Tc5Si in C2/m, (11-2) surface; DFT-r2SCAN; surface energy 2.5 J/m²
LaGeSbO₆ in No. 149, (112̄2) surface; DFT-r2SCAN; surface energy 1.2 J/m²
CaPd6Sb4 in P-6m2, (10-10) surface; DFT-r2SCAN; surface energy 0.8 J/m²
Y₅AuTe₄ in No. 87, (100) surface; DFT-r2SCAN; surface energy 0.7 J/m²
NaOCN in No. 160, (112̄0) surface; r2SCAN+rVV10; surface energy 0.3 J/m²
La₄GeSbTe₂ in No. 10, (111) surface; r2SCAN+rVV10; surface energy 0.7 J/m²
MgGa2SnN4 in I-42m, (112) surface; DFT-r2SCAN (remark: may be polar); surface energy 2.0 J/m²
SrGe(BO₃)₂ in No. 148, (101̄4) surface; DFT-r2SCAN; surface energy 0.7 J/m²
Zr₂Ni₂P₃ in No. 12, (001) surface, no spin; DFT-r2SCAN; surface energy 1.3 J/m²
Ti₃SnO₈ in No. 3, (021) surface; DFT-r2SCAN; surface energy 1.3 J/m²
Sr₂TeF₂ in No. 139, (001) surface; DFT-r2SCAN; surface energy 0.7 J/m²
Sc₂MgHg in No. 225, (100) surface; r2SCAN+rVV10; surface energy 1.4 J/m²